Computed values

- WMoS2Te2 in P-6m2, neutral Mo-on-W antisite, 24-atom cell: PBE+D3(BJ) mean outward shift of the defect site's first shell of neighbours 0.003 Å, largest shift of a host atom 0.008 Å